With GGA-PBE, we obtain for La4AgHgCu2Sb8 (I-42m, tetragonal) a mixing energy relative to La2AgCuSb4 and La2HgCuSb4 in the P-4m2 structure of -11.50 meV atom⁻¹.